Computed values

At the PET-OMat-S+D3(BJ) (machine-learned potential) level, the point defect P_{Se} (site 3 of 3) in trigonal ordered Sn0.5Ge0.5S0.5Se1.5 (No. 156) (1 in 12) shows a substitution energy of 1.40 eV. At the r2SCAN meta-GGA level, the point defect Te_{Sb} (next to 1 Al and 3 In) in monoclinic ordered In0.4Al0.6Sb0.4As0.6 (No. 8) (1 in 6) (remark: doubtful) shows a substitution energy of 0.14 eV. According to PET-OMat-S+D3(BJ) (machine-learned potential), the point defect Sn_{Sb} (next to 2 Se and 4 Te) in triclinic ordered Sb2Se1.5Te1.5 (No. 2) (1 in 12) has a substitution energy of -0.41 eV. At the PET-OMat-S (machine-learned potential) level, the point defect Cu_{Li} (site 1 of 2) in rhombohedral Ti-Nb-Li compound TiNb3Li4 (No. 166) (under -1% of biaxial strain in the (111) plane, 1 in 16) shows a substitution energy of -1.06 eV. According to r2SCAN meta-GGA, the point defect Au_{Ni} in rhombohedral Pt-Ni-Cu-Al compound PtNiCuAl3 (No. 160) (1 in 4) has a substitution energy of -0.10 eV. According to r2SCAN meta-GGA, Ni substituting for Mn in cubic perovskite KMnF3 (Pm-3m) (1 in 8) (remark: doubtful: it includes the strain energy of another functional's geometry) has a substitution energy of 1.85 eV. According to GGA-PBEsol, Ge substituting for Al in MgZnAl4O8 (I-4m2) (1 in 8) has a substitution energy of 5.70 eV. According to PET-OMat-S+D3(BJ) (machine-learned potential), N substituting for S in In4TeSe2S (P3m1) (1 in 4) has a substitution energy of 2.74 eV.